TeTi₅ (space group Cmmm, No. 65), (110) facet, half a layer of Te termination above Ti / r2SCAN meta-GGA / local magnetic moment of the topmost Ti atoms: 1.00 μB
Gd2AlGe2 (space group C2/c), (20-1) surface, ending in Gd over Ge / r2SCAN meta-GGA / local magnetic moment of the topmost Gd atoms: 7.19 μB
AgCsF₃ (space group I4/mcm, No. 140), (101) facet, half a layer of F termination above half a layer of Ag, half a layer of F and CsF / r2SCAN meta-GGA / local magnetic moment of the topmost Ag atoms: 0.32 μB
Gd2CuO4 (space group Cmce), (311) surface, ending in half a plane of O over 2 O and Gd2O / r2SCAN meta-GGA / local magnetic moment of the topmost Gd atoms: 6.83 μB / local magnetic moment of the topmost Cu atoms: 0.45 μB
NiP₂O₆ (nickel metaphosphate) (space group C2/c, No. 15), (110) facet, half a layer of Ni termination above Ni and O / r²SCAN+U / local magnetic moment of the topmost Ni atoms: 1.70 μB
CuC₄N₂H₄Cl₂ (space group C2/m, No. 12), (100) facet, 2 H termination above Cl / r²SCAN+rVV10 / local magnetic moment of the topmost Cu atoms: 0.61 μB
Co₂InSm (space group Pmma, No. 51), (100) facet, half a layer of Co termination above SmCoIn / r2SCAN meta-GGA (remark: 4f moments left out) / local magnetic moment of the topmost Co atoms: 2.04 μB
Gd2Ge2O7 (space group C2/m), (010) surface, ending in Gd over 2 O / r2SCAN meta-GGA / local magnetic moment of the topmost Gd atoms: 6.79 μB